Computed values

r²SCAN molecular dynamics gives the recoil ejection of F from the surface of Si(100)(2×1) with H–Si–Si–H dimers after taking up 1.7 × 10¹⁴ HF/cm² (F recoil perpendicular to and away from the surface, site 0.13 Å below the outermost atom, 1 F–Si surface bond, cell area 1.18 nm², 0 K) (remark: this method missed its lab check on differences between elements' cohesive energies) a threshold recoil energy of 7.68 eV and a ratio of the threshold recoil energy to the frozen-atom removal energy of 1.22.